Computed values

Calculations on LuNi₄Cd(110) surface (F4̄3m) (terminated by half a plane of Ni, with LuNi₂Cd beneath) with r2SCAN yield an outer atoms move out from slab middle (Ni) of -0.24 Å.

With r2SCAN, we obtain for MoAl₅(101̄1) surface (P321) (terminated by 3 Al (out of 7 Al), with half a plane of Al, Al (out of Mo₂Al₃), 2 Al (out of 6 Al), half a plane of Al, Al (out of MoAl), MoAl (out of MoAl₂), MoAl, 2 Al (out of 5 Al), Al, Al (out of MoAl), MoAl (out of MoAl₂), MoAl, half a plane of Al, 5 Al (out of 6 Al), Al, Mo₂Al₂ (out of Mo₂Al₃), half a plane of Al, 6 Al (out of 7 Al) and 2 Al beneath) a work function of 4.21 eV.

With r²SCAN+U, we obtain for Ca₄Mn₂O₇ (Cmce) a volume of 12.4 Å³/atom.

With r²SCAN with HSE06 band edges, we obtain for a vacant Sr site in CaFe2O4-type strontium indium oxide (remark: further charges may be stable) a transition level above valence band (-1/-2) of 1.18 eV and a transition level below conduction band (-1/-2) of 2.28 eV.

Calculations on a random solid solution of Cr₀.₃₈₁Mo₀.₆₁₉Si₂ (P6₂22) with r2SCAN yield a mixing energy of 20.8 meV/atom, an interaction parameter of 0.264 eV per shared site, a density of 5.90 g/cm³ and a volume above Vegard's law of 0.6 %.

Calculations on interstitial Sc in Sc2(CN2)3 (R-3c) with r²SCAN with HSE06 band edges (remark: further charges may be stable) yield a unpaired electrons (charge +3) of 0.00, a unpaired electrons (charge +2) of 1, a unpaired electrons (charge +1) of 0.00, a unpaired electrons (charge -1) of 0.00 and a unpaired electrons (charge -3) of 0.00.

Calculations on a dilute Sc solute in Pd2Si (P-62m) with r2SCAN (remark: it replaces Pd; with a chemical potential of -1.02 eV for the replaced atom) yield a heat of solution from its element of -1.78 eV.

With r²SCAN+rVV10 with HSE06 band edges, we obtain for a Te interstitial in Ba₅SnTe₆ (C2/m) (remark: further charges may be stable) a zero phonon line (electron capture at charge +1) of 1.68 eV, a relaxation energy (electron capture at charge +1) of 0.52 eV, a mean phonon energy (electron capture at charge +1) of 12 meV, a classical barrier to nonradiative capture (electron capture at charge +1) of 0.65 eV, an emission peak if radiative (electron capture at charge +1) of 1.16 eV and an emission width at 300 K (electron capture at charge +1) of 0.39 eV.